Calculated properties

Q: What does DFT (r2SCAN) give for HfMn3Rh3Pd [R-3m]?
A: The maximum on-site magnetic moment is 4.06 Bohr magnetons, the saturation magnetic polarisation Js is 1.35 T, the modulus of the electron spin polarization P(EF) is 19 % and the energetic preference for ferromagnetism over the lowest-lying alternative ordering is 22 meV per magnetic atom.